Calculated properties

When a Ga atom (neighbours O at 1.80, 1.82, 1.88 and 2.00 Å; nearest metal Ga at 2.68 Å; 2.4 Å from the defect) at an O vacancy (charge +1; the missing O was bonded to 3 Ga; nearest metals Ga at 1.7 Å, Ga at 2.4 Å, Zn at 3.3 Å, Zn at 3.4 Å and Ga at 3.5 Å) in amorphous ternary oxide containing gallium and zinc in a mole ratio of 2 to 1 is calculated with LAK on r²SCAN geometries (remark: not checked against measurements; a learned potential made the glass; the isotropic part lacks core polarization; this form is never the stable one in HSE06), the isotropic ⁶⁹Ga hyperfine coupling is 31.9 MHz, the principal ⁶⁹Ga hyperfine value (smallest in size) is 19.1 MHz, the principal ⁶⁹Ga hyperfine value (middle in size) is 22.2 MHz and the principal ⁶⁹Ga hyperfine value (largest in size) is 54.5 MHz. We ran LAK on r²SCAN geometries on a Ga atom (neighbours O at 1.84, 1.85, 1.89 and 1.99 Å; nearest metal Ga at 2.69 Å; 2.05 Å from the defect) at an O vacancy holding one H (charge 0; as H on metal; the missing O was bonded to 3 Ga; nearest metals Ga at 1.8 Å, Ga at 2.0 Å, Ga at 2.1 Å, Ga at 3.2 Å and Ga at 3.4 Å) in amorphous Ga2O3 (remark: not checked against measurements; a learned potential made the glass; the isotropic part lacks core polarization; this form is never the stable one in HSE06) and found that its isotropic ⁶⁹Ga hyperfine coupling is 470 MHz, its principal ⁶⁹Ga hyperfine value (smallest in size) is 438 MHz, its principal ⁶⁹Ga hyperfine value (middle in size) is 445 MHz and its principal ⁶⁹Ga hyperfine value (largest in size) is 528 MHz. When a Ga atom (neighbours O at 1.80, 1.85 and 1.87 Å; nearest metal Ga at 2.90 Å; 1.66 Å from the defect) at an O vacancy (charge +1; the missing O was bonded to 3 Ga; nearest metals Ga at 1.7 Å, Ga at 1.9 Å, Ga at 2.2 Å, Ga at 3.4 Å and Ga at 3.5 Å) in amorphous In-Ga oxide (In:Ga = 1:5) is calculated with r2SCAN meta-GGA (remark: not checked against measurements; a learned potential made the glass; this method's Ga and In couplings were 30 to 70% too small in two measured radicals; the isotropic part lacks core polarization; this form is never the stable one in HSE06), the isotropic ⁶⁹Ga hyperfine coupling is 947 MHz, the principal ⁶⁹Ga hyperfine value (smallest in size) is 896 MHz, the principal ⁶⁹Ga hyperfine value (middle in size) is 900 MHz and the principal ⁶⁹Ga hyperfine value (largest in size) is 1044 MHz. We ran HSE06 on r²SCAN geometries on a Ga atom (neighbours O at 1.81, 1.83 and 1.86 Å; nearest metal Zn at 2.82 Å; 1.77 Å from the defect) with the most spin in its sphere at an O vacancy (charge +1; the missing O was bonded to 2 Ga and 1 Zn; nearest metals Ga at 1.8 Å, Ga at 1.8 Å, Zn at 2.1 Å, Ga at 2.9 Å and Zn at 3.5 Å) in amorphous In-Ga-Zn oxide (In:Ga:Zn = 1:3:2) (remark: not checked against measurements; a learned potential made the glass; this method's Ga and In couplings were 30 to 70% too small in two measured radicals; the isotropic part lacks core polarization; this form is never the stable one in HSE06) and found that its isotropic ⁶⁹Ga hyperfine coupling is 937 MHz, its principal ⁶⁹Ga hyperfine value (smallest in size) is 880 MHz, its principal ⁶⁹Ga hyperfine value (middle in size) is 886 MHz and its principal ⁶⁹Ga hyperfine value (largest in size) is 1044 MHz. We ran r2SCAN meta-GGA on a Ga atom (neighbours O at 1.81, 1.81 and 1.92 Å; nearest metal Zn at 2.55 Å; 3.02 Å from the defect) with the most spin in its sphere at an O vacancy holding one H (charge 0; as H on metal; the missing O was bonded to 2 Ga and 1 Zn; nearest metals Zn at 1.6 Å, Ga at 1.8 Å, Zn at 3.0 Å, Ga at 3.0 Å and Zn at 3.4 Å) in amorphous ternary oxide containing gallium and zinc in a mole ratio of 1 to 2 (remark: not checked against measurements; a learned potential made the glass; this method's Ga and In couplings were 30 to 70% too small in two measured radicals; the isotropic part lacks core polarization; this form is never the stable one in HSE06) and found that its isotropic ⁶⁹Ga hyperfine coupling is 1049 MHz, its principal ⁶⁹Ga hyperfine value (smallest in size) is 977 MHz, its principal ⁶⁹Ga hyperfine value (middle in size) is 986 MHz and its principal ⁶⁹Ga hyperfine value (largest in size) is 1184 MHz. We ran LAK on r²SCAN geometries on a Ga atom (neighbours O at 1.77, 1.88, 1.90 and 1.92 Å; nearest metal Ga at 2.79 Å; 2.38 Å from the defect) at an O vacancy holding two H (charge +1; as two H on metals; the missing O was bonded to 2 Ga and 1 Zn; nearest metals Ga at 2.0 Å, Zn at 2.0 Å, Ga at 2.4 Å, Zn at 3.1 Å and Ga at 3.2 Å) in amorphous ternary oxide containing gallium and zinc in a mole ratio of 1 to 1 (remark: a learned potential made the glass; the structure isn't a minimum in HSE06; the isotropic part lacks core polarization; this form is never the stable one in HSE06) and found that its isotropic ⁶⁹Ga hyperfine coupling is -26.0 MHz, its principal ⁶⁹Ga hyperfine value (smallest in size) is -21.7 MHz, its principal ⁶⁹Ga hyperfine value (middle in size) is -27.6 MHz and its principal ⁶⁹Ga hyperfine value (largest in size) is -28.8 MHz. When a Ga atom (neighbours O at 1.80, 1.81 and 1.88 Å; nearest metal In at 2.93 Å; 1.71 Å from the defect) with the most spin in its sphere at an O vacancy (charge +1; the missing O was bonded to 2 In and 1 Ga; nearest metals Ga at 1.7 Å, In at 1.9 Å, In at 2.4 Å, Zn at 3.2 Å and Zn at 3.3 Å) in amorphous InGaZnO₄ quenched at 3 K/ps is calculated with r2SCAN meta-GGA (remark: not checked against measurements; a learned potential made the glass; this method's Ga and In couplings were 30 to 70% too small in two measured radicals; the isotropic part lacks core polarization; this form is never the stable one in HSE06), the isotropic ⁶⁹Ga hyperfine coupling is 1119 MHz, the principal ⁶⁹Ga hyperfine value (smallest in size) is 1050 MHz, the principal ⁶⁹Ga hyperfine value (middle in size) is 1055 MHz and the principal ⁶⁹Ga hyperfine value (largest in size) is 1253 MHz. We ran HSE06 on r²SCAN geometries on a Ga atom (neighbours O at 1.84, 1.88, 1.88 and 1.90 Å; nearest metal Ga at 3.07 Å; 4.72 Å from the defect) at an O vacancy (charge +1; the missing O was bonded to 3 Ga; nearest metals Ga at 1.8 Å, Ga at 2.5 Å, Ga at 2.7 Å, In at 3.0 Å and Ga at 3.3 Å) in amorphous ternary oxide containing indium and gallium in a mole ratio of 1 to 1 (remark: not checked against measurements; a learned potential made the glass; it may ionize in a larger cell; this method's Ga and In couplings were 30 to 70% too small in two measured radicals; the isotropic part lacks core polarization; this form is never the stable one in HSE06) and found that its isotropic ⁶⁹Ga hyperfine coupling is 151 MHz, its principal ⁶⁹Ga hyperfine value (smallest in size) is 148 MHz, its principal ⁶⁹Ga hyperfine value (middle in size) is 148 MHz and its principal ⁶⁹Ga hyperfine value (largest in size) is 158 MHz.